r²SCAN+rVV10 run on Ta₃N₅ glass, one H2 molecule, energetically preferred site in one glass model, centered 2.31 Å from the nearest atom of the unperturbed network, closest approach H–N at 2.12 Å, guest at rest (remark: a learned potential made the glass; for the intact gas, which may also react with the glass) finished: Bader charge of the molecule = -0.02 e, bond length in the molecule = 0.759 Å, largest displacement of an atom of the glass = 0.13 Å, strain energy of the glass = 0.11 eV
r²SCAN+rVV10 run on Y₂Si₂O₇ glass, one N2 molecule, energetically preferred site in one glass model, centered 2.6 Å from the nearest atom of the unperturbed network, closest approach N–O at 2.52 Å, guest at rest (remark: a learned potential made the glass) finished: Bader charge of the molecule = -0.07 e, bond length in the molecule = 1.114 Å, largest displacement of an atom of the glass = 0.19 Å, strain energy of the glass = 0.13 eV
r²SCAN+rVV10 run on SnO₂ glass, one N2 molecule, at one cell's bottleneck, in a ring of 5 Sn and 5 O atoms, centred 1.75 Å from the nearest atom of the undisturbed glass, closest contact N to O 2.25 Å, at the transition state (remark: a learned potential made the glass; bonds of the glass change; for the intact gas, which may also react with the glass) finished: Bader charge of the molecule = -0.15 e, bond length in the molecule = 1.119 Å, largest displacement of an atom of the glass = 0.58 Å, strain energy of the glass = 2.18 eV
r²SCAN+rVV10 run on amorphous TiSi2O6, one HCl molecule, at one cell's lowest site, centred 2.46 Å from the nearest atom of the undisturbed glass, closest contact H to O 1.63 Å, at rest (remark: a learned potential made the glass; for the intact gas, which may also react with the glass) finished: Bader charge of the molecule = -0.01 e, bond length in the molecule = 1.329 Å, largest displacement of an atom of the glass = 0.34 Å, strain energy of the glass = 0.42 eV
r²SCAN+rVV10 run on silicon-rich hydrogenated amorphous silicon nitride (SiN:H) with 13% H (modelled as Si52N56H16), one N2 molecule, at one cell's bottleneck, in a ring of 6 Si and 3 N atoms, centred 1.44 Å from the nearest atom of the undisturbed glass, closest contact N to N 2.18 Å, at the transition state (remark: the glass is a bond-switching model; for the intact gas, which may also react with the glass; the gas is partly an ion, which semilocal DFT favours) finished: Bader charge of the molecule = -0.34 e, bond length in the molecule = 1.140 Å, largest displacement of an atom of the glass = 1.87 Å, strain energy of the glass = 1.77 eV
r²SCAN+rVV10 run on low-k organosilicate glass (SiCOH) with a 1:1 CH3:Si ratio (Si₂₂C₂₂O₃₃H₆₆ supercell), one NO molecule, at the saddle point of the hop through one cell's limiting aperture, centered 1.61 Å from the closest atom of the undeformed glass, nearest contact O–H 2.47 Å (remark: the glass is a bond-switching model; the search can miss sites where the gas takes an electron or reacts; what the saddle joins is unconfirmed; a lower path may be missing; the top is approximate, as no saddle converged) finished: Bader charge of the molecule = -0.03 e, share of the free molecule's spin that stays on it = 0.97, bond length in the molecule = 1.166 Å, largest displacement of an atom of the glass = 1.40 Å, strain energy of the glass = 0.27 eV